Computed values

PdCoO2 delafossite
functional: LDA
remark: doubtful: the average over energy may be far from the value at the Fermi level itself, and can even change the other way
density of states N(E) averaged over approximately E_F ± 0.4 eV: 0.348 states/eV per atom

Ti3TaAl8 (Amm2)
functional: SCAN+rVV10
density of states N(E) averaged over approximately E_F ± 0.4 eV: 0.407 states/eV per atom

Y5As3 (P63/mcm), Hf-for-Y substitution (15-fold site), 1 in 20
functional: r²SCAN
a: 8.477 Å
c lattice constant: 6.078 Å
average distance from the impurity site to the 15 nearest atoms: 3.401 Å
relative change in mean atomic volume: -1.403 %

BaCuBiTe3 (P-1), Ti-for-Bi substitution, 1 in 6
functional: r2SCAN+rVV10
total spin magnetic moment of the cell: 1 μ_B
maximum local spin moment: 1.003 μ_B

HfTi2O (Cmmm)
functional: r²SCAN
a: 4.629 Å
b: 8.332 Å
c lattice constant: 3.008 Å
volumetric mass density: 8.310 g/cm3
average nearest-neighbor distance ⟨d_NN⟩: 2.139 Å
shortest nearest-neighbor distance: 2.080 Å

(001)-oriented PtSbSe surface (P213), 12.7 Å film
functional: r²SCAN
work function Φ: 4.8 eV

TiMnRuAl (F-43m), (110) surface, 8.4 Å film
functional: MS-B86bl
remark: doubtful
magnetic moment per atom: 0.7 μ_B/atom

(001)-oriented ScNi4As2 surface (P42/mnm), 9.3 Å film
functional: r²SCAN
average nearest-neighbor distance ⟨d_NN⟩: 2.374 Å
extent of the slab's atomic coordinates along the surface normal: 7.712 Å
shortest nearest-neighbor distance: 2.266 Å

Ag3Te (P63/mmc)
functional: r²SCAN
ΔE_f: 0.0 eV atom⁻¹

ordered Zr2.5Ti0.5Pd5 (I4mm)
functional: PET-OMat-S (machine-learned potential)
atomic volume: 18 Å³/atom

(110)-oriented Ca4ZnAl surface (P4/mmm), 5.2 Å film
functional: HSE
remark: doubtful: it includes the strain energy of another functional's geometry
surface energy γ: 0.6 J/m^2

Sc3Cu2Zn (P4/mmm), Pd-for-Cu substitution, 12.5% Pd
functional: GGA-PBEsol
density of states N(E) averaged over approximately E_F ± 0.4 eV: 0.819 states/eV per atom

sodium copper trifluoride (NaCuF3) (Pnma), (001)-oriented surface, 10.7 Å film
functional: SOGGA
remark: doubtful
electron affinity (EA): 5.7 eV

RhGaSe3, neutral Ga vacancy in a sheet, 20-atom cell
functional: SCAN
electron affinity (EA): 5.7 eV

Co23B6 (Fm-3m), Ge substituting for Co (next to 3 B), 1 in 23
functional: r²SCAN
a: 10.42 Å
average distance from the impurity site to the 3 nearest atoms: 2.226 Å
relative change in mean atomic volume: 1.513 %

Pb4AtI7 (Cm)
functional: r²SCAN
hole conductivity effective mass (directional harmonic mean): 0.884 m_0

Sc4AsTe3 (I4/mmm)
functional: LDA
density of states N(E) averaged over approximately E_F ± 0.4 eV: 0.626 states/eV per atom

CuZn2P2O8 (P-1), Ga substituting for Zn, 1 in 4
functional: GGA-PBEsol
a: 4.950 Å
b: 5.192 Å
c lattice constant: 6.444 Å
average distance from the impurity site to the 5 nearest atoms: 1.941 Å
relative change in mean atomic volume: 0.948 %

(110)-oriented Sc2ZrPd3 surface (P4/mmm), 6.8 Å film
functional: r²SCAN
average nearest-neighbor distance ⟨d_NN⟩: 2.756 Å
extent of the slab's atomic coordinates along the surface normal: 4.806 Å
shortest nearest-neighbor distance: 2.666 Å

NbS3-I (P-1), Ti substituting for Nb (site 2 of 2), 1 in 8
functional: MACE-MPA-0+D3(BJ) (machine-learned potential)
remark: doubtful
substitutional energy: -0.9 eV

diiron carbide (Fe2C) (Pbcm), (010)-oriented surface, 7.3 Å film
functional: HSE
theoretical band gap E_g: 0.0 eV

ordered Ta0.5Nb0.5Sn2 (I4/mcm), As-for-Sn substitution, 1 in 16
functional: MACE-MPA-0 (machine-learned potential)
substitutional energy: -0.1 eV

Ga6PSb5 (Pm), Si-for-Ga substitution (site 2 of 6), 1 in 12
functional: LDA
density of states N(E) averaged over approximately E_F ± 0.4 eV: 0.098 states/eV per atom

LaZnHfAs3 (P21/m)
functional: r²SCAN
a: 8.074 Å
b: 3.972 Å
c lattice constant: 8.933 Å